Calculated properties

Task: estimate the DFT (PBE) result for Fe substituting for Co in Co2Al3 (space group C2/m) (16.7% Fe).
Answer: near-Fermi-level density of states (DOS, window half-width ≈ 0.4 eV) 0.575 states/eV per atom

Task: estimate the DFT (PBEsol) result for CuAgS (space group Cmcm, orthorhombic).
Answer: calculated occupied-unoccupied gap 0.118 eV

Task: estimate the DFT (PBEsol) result for Al substituting for Ge (next to 2 Ge, 2 Ni and 4 Pd) in PdNiGeSi (space group Pm) (1 in 8).
Answer: near-Fermi-level density of states (DOS, window half-width ≈ 0.4 eV) 0.283 states/eV per atom

Q: What does DFT (PBE) give for the Ga2RuLi(1 1 0) surface (space group Fm-3m, cubic) (6.4 Å thick)?
A: The mean nearest-neighbour (NN) spacing is 2.589 Å, the height difference between the highest and lowest nuclei in the film is 4.614 Å and the smallest interatomic separation is 2.543 Å.

Q: What does DFT (LDA) give for Rb2TeBr3Cl3 (space group Fmm2, orthorhombic)?
A: The m_e* is 0.37 m_e.

Q: What does SCAN give for a film with its surfaces parallel to the (11-20) planes of Na2HCl (approximately 7 Å thick, {110} in cubic notation)?
A: The ionization potential (IP) is 5.04 eV.

Task: estimate the DFT (PBEsol) result for WTiO4 (space group Pc, monoclinic).
Answer: near-Fermi-level density of states (DOS, window half-width ≈ 0.4 eV) 0.457 states/eV per atom

Task: estimate the HSE06@PBE result for a nanosheet of WSSe (space group P-3m1, trigonal) (4-layer).
Answer: ionization potential (IP) 4.62 eV